bare TiN(100), tricarbonyl(trimethylenemethane)ruthenium adsorbed on a full inhibitor layer of HCOOH (bound by HCOOH → CHO2* + ½ H2; 5.6 per nm²), 1.78 nm² cell, gas at 10 Pa by transition-state theory on r2SCAN+rVV10 (remark: not checked against measurements; with estimated vibrations) => log10 of the equilibrium fractional coverage by the intact molecule at 250 °C, ignoring reactions -9.0
gaseous ZnMe2(py), name: dimethyl(pyridine)zinc by binary-encounter-Bethe (BEB) theory on Hartree-Fock orbitals with an ωB97M-V threshold (remark: not checked against measurements) => total electron-impact ionization cross section at the peak 20.7 Å², electron ionization (EI) cross-section peak energy 77 eV
Ru(0001) surface with a 1/4 ML p(2×2) oxygen adlayer in hcp hollow sites, C atom (bonded to 2 H, C and Si) of intact adsorbed Si(nPr)Cl3, coverage 0.99 per nm² by r2SCAN ΔSCF on r2SCAN+rVV10 geometries (remark: its lab check passed, but had no case like this; at best metastable, as a reacted form is lower) => carbon 1s electron binding energy below the Fermi level after calibration against a single experimental peak 284.47 eV
bare Cu(111), O atom (in O2S; bonded to S, and to Cu of the surface; one of 2 alike) of reacted SO2Cl2 (split into O2S (on Cu) and 2 × Cl (on Cu)), coverage 1.14 per nm² by PBEsol ΔSCF on r2SCAN+rVV10 geometries (remark: not checked against measurements; other products may be lower) => O 1s binding energy shift relative to O bonded to S in gas-phase SO2Cl2 (work function of the adsorbate-free surface added) -3.68 eV
otherwise hydrogen-saturated 2×1 silicon (001) surface, band of the Si-H stretch of SiH2 bonded to two Si (the lower in wavenumber of 2 such; one mode per cell) at the reacting site before the step Cl* + H* → HCl(g) (with one atom from each of two neighbouring top atoms that aren't dimerised (SiH-Cl and SiH-H); each site atom also has an outer H), 2.4 nm² cell by r2SCAN+rVV10 => harm. freq. 2165 1/cm, fundamental frequency in the Morse oscillator model 2086 1/cm, ω_harm (D in place of H) 1553 1/cm
H2O adsorbed on amorphous SiO2 (F: 4.1 nm⁻²), coverage 0.69 per nm², intact by rev-vdW-DF2//r2SCAN+rVV10 (remark: not checked against measurements; one small patch, and a learned potential made the glass; the surface is metastable, as it has a lower form) => adsorbate binding energy E_b (more negative = stronger binding) -0.32 eV
the aqueous cleavage of the Si-Br bond of Si(SiH3)3-Br (a cluster model of silicon after a halogen's etch) by water (helped by F⁻), 3 further explicit waters, etchant at 1 mol/L, associative path by ωB97M-V/SMD//B3LYP-D4 (remark: this method missed its lab check; no saddle was found, so a constrained structure stands in for it) => relative electronic energy of TS1 (Si–O bond forming, separated reactants = 0) -29.8 kJ/mol
short-circuited metal-ferroelectric-metal capacitor of P4mm PbTiO3(001) with RuO2-terminated SrRuO3(001) as the metal, 17 cation planes thick, ending in PbO, cubic perovskite SrRuO3 strained to fit the film, abrupt single-domain model, with Sr in place of all the outermost cations at its top interface, polarized toward the top interface by PBEsol with a finer k-mesh on r2SCAN+rVV10 geometries (remark: the same calculation in HSE06 missed its lab check; carriers spilled into the film in r2SCAN+rVV10, so barriers and fields reflect a pinned band edge, not the interface) => electron Schottky barrier height with polarization pointing away from the interface 0.89 eV, n-type Schottky barrier with polarisation pointing towards the interface -0.23 eV, p-type SBH (polarization away from the interface) 0.70 eV, depth of the valence-band maximum below the electrode Fermi level (P toward the interface) 1.82 eV
the aqueous cleavage of the Si-O bond of Si(OH)2-O in the ring Si(OH)2O(Si(OH)2O) (a cluster model of strained SiO2) by OH⁻, 3 further explicit waters, etchant at 1 mol/L, associative path by r2SCAN-D4/SMD//B3LYP-D4 (remark: this method missed its lab check; the change with temperature is unreliable) => log10 of the pseudo-first-order Eyring rate constant per bond in s⁻¹ at 80 °C and 1 mol/L etchant 7.4
clean (110) facet of Mo, inhibitor layer of isopropanol (bound by iPrOH → C3H7O* + ½ H2), 1.54 nm² cell, 0.7 molecules per nm² by r2SCAN+rVV10 => van der Waals surface coverage 0.16, largest opening diameter 9.4 Å, average adsorbate height above the surface (to the top atom of each molecule) 4.5 Å
diamond-cubic Ge, migration of the H interstitial, path: the lowest for long-range travel, charge +1 by DFT (r2SCAN) (remark: this method missed its lab check) => minimum eigenvalue of ΔP_ij = P_ij(saddle) − ⟨P_ij(ground state)⟩, averaged over orientations, P being the elastic dipole tensor (positive for expansion) -3.0 eV, intermediate principal value of the saddle-point elastic dipole tensor relative to the orientation-averaged ground state (positive = expansive) -2.5 eV, largest principal value of the saddle-point elastic dipole tensor relative to the orientationally averaged ground-state dipole tensor (positive for lattice expansion) -1.3 eV
gaseous Ta(OEt)⁻, quartet, anion of: ethoxotantalum by B2GP-PLYP-D3(BJ)//ωB97X-D3(BJ) (remark: the doublet is spin-contaminated, so the true gap may differ much) => ΔE_el(quartet → doublet) 0.31 eV
ScAl [Pm-3m, cubic], one H atom captured by the Sc monovacancy, H next to 2 Al and 3 Sc by r2SCAN+rVV10 on rescaled r2SCAN geometries (remark: not checked against measurements) => E_b of interstitial H to the vacancy (no ZPE, E_b > 0 for attraction) 0.10 eV, trapping energy of interstitial hydrogen at the vacancy (positive if trapping is favourable, including r2SCAN zero-point energy) 0.08 eV
gas-phase reaction BHBr2 → BBr2 + H by a collision-limit estimate on PBE0-D3(BJ) with Lindemann falloff (remark: not checked against measurements) => log10 of the upper limit to the rate constant in s⁻¹ at 300 °C in 100 Pa of N2 -25.0
Ru(EtCp)2 adsorbed on a free monolayer of WSe2, coverage 0.66 per nm², intact by r2SCAN+rVV10 => sum of the net atomic Bader charges over the adsorbate -0.03 e, vacuum energy level shift on adsorption -0.05 eV
zinc-blende SiGe, Si vacancy defect (Vac_Si), an ordered alloy, charge -3, spin 1/2, about C2v symmetry by DD-PBE0 on HSE06 geometries => total germanium spin population 0.58 electrons, total silicon spin population 0.42 electrons